Computed values

In2AlP3 [P-3m1] / PET-OMAD-S (machine-learned potential) / lowest zone-center optical phonon frequency (negative if imaginary): 90.20 cm⁻¹
LaNi₂Zn [No. 194] / GGA-PBE / cell volume per atom: 16.5 A^3/atom